silicon (001) (clean, 2x1 reconstruction), band of the bend of SiH bonded to three Si (2 modes per cell) at the reacting site after the step SbH3(g) → SbH2* + H* (at the two atoms of one dimer (bare Si and bare Si)), 2.4 nm² supercell by PBEsol (remark: the product may have lower forms) => intensity-weighted harmonic frequency ΣI_iω_i/ΣI_i 586 1/cm
gaseous SiBrI2, name: bromodiiodosilyl radical by r2SCAN-D4//ωB97X-D3(BJ) => adiabatic ionization potential 7.43 eV
N2O/H/Si0.5Ge0.5(100)-(2×1) with 1 ML H, i.e. one H per surface dimer atom, coverage 0.82 per nm², reacted: split into N2 (unbound) and O (on Si), 1 N-O bond opened by HSE06-D3//r2SCAN+rVV10 (remark: not checked against measurements; one random arrangement of the alloy; other products may be lower) => reactive adsorption energy relative to the gas-phase molecule (negative = exothermic) -4.12 eV
clean W(110), C atom (bonded to 3 H and C) of intact adsorbed BuOH, coverage = 0.88/nm2 by PBEsol ΔSCF on r2SCAN+rVV10 geometries (remark: not checked against measurements; the hole is probably overscreened in this small cell) => core-level C 1s binding-energy shift (relative to C bonded to 3 H and C in gaseous BuOH, after adding the adsorbate-free surface's work function) -0.81 eV